DFT results

Calculations on v_Rb in RbAuSe (Cmcm, orthorhombic) with r2SCAN+rVV10 with HSE06 band edges (remark: further charges may be stable) yield an E(0/−1) - E_VBM of 0.40 eV and an E_CBM - E(0/−1) of 2.26 eV.
Calculations on Ge_Sb in GeSb2Te4 (GST124) (R3m, rhombohedral) (3a site at (0, 0, 0.24)) with HSE06 yield an E(0/−1) - E_VBM of 0.00 eV and an E_CBM - E(0/−1) of 0.40 eV.
With HSE06, we obtain for K_Ba in Ba2CaC6O6N6 (R-3, rhombohedral) (remark: further charges may be stable) an E(0/−1) - E_VBM of 0.61 eV and an E_CBM - E(0/−1) of 5.42 eV.
With r2SCAN with HSE06 band edges, we obtain for S_N in Sr2CrN3 (P-1, triclinic) (2i site at (0.13, 0.35, 0.74)) an E(+1/0) - E_VBM of 0.89 eV and an E_CBM - E(+1/0) of 1.06 eV.
Calculations on Al vacancy in alpha-AlF3 (R-3c) with r2SCAN with HSE06 band edges yield an E(−2/−3) - E_VBM of 6.52 eV and an E_CBM - E(−2/−3) of 3.99 eV.
With r2SCAN+rVV10 with HSE06 band edges, we obtain for v_Zn in Sr2ZnP2 (Cmc21, orthorhombic) an E(+2/−2) - E_VBM of 0.19 eV and an E_CBM - E(+2/−2) of 1.35 eV.
Calculations on Zr_Sc in Sc2TeS2 (Immm, orthorhombic) with r2SCAN+rVV10 with HSE06 band edges (remark: further charges may be stable) yield an E(+1/0) - E_VBM of 1.23 eV and an E_CBM - E(+1/0) of 0.29 eV.
With r2SCAN+rVV10 with HSE06 band edges, we obtain for H_i in In7AlAs8 (F-43m, cubic) (remark: further charges may be stable) an E(+1/−1) - E_VBM of 0.69 eV and an E_CBM - E(+1/−1) of 0.01 eV.
Calculations on v_F in ThNF (thorium nitride fluoride) (R-3m, rhombohedral) with r2SCAN with HSE06 band edges yield an E(+1/0) - E_VBM of 2.01 eV, an E_CBM - E(+1/0) of 1.27 eV, an E(0/−1) - E_VBM of 2.88 eV and an E_CBM - E(0/−1) of 0.41 eV.
With r2SCAN, we obtain for a nearest-neighbor C_O–Hf_Si pair in low quartz (silicon dioxide) (remark: C_O–Hf_Si(+2) may not be converged; C_O–Hf_Si(+1) may not be converged; the host may rearrange around C_O–Hf_Si(+1); the host may rearrange around C_O–Hf_Si(+2)) an E(+2/+1) - E_VBM of 1.55 eV.
Calculations on v_S in Bi3In5S12 (C2/m, monoclinic) (4i site at (0.19, 0, 0.35)) with DD-RSH-CAM (remark: further charges may be stable) yield an E(+2/0) - E_VBM of 1.71 eV and an E_CBM - E(+2/0) of 0.52 eV.
Calculations on H_i in Mg2CdZnSe4 (I-42m, tetragonal) with r2SCAN+rVV10 with HSE06 band edges yield an E(+1/−1) - E_VBM of 1.75 eV and an E_CBM - E(+1/−1) of 0.97 eV.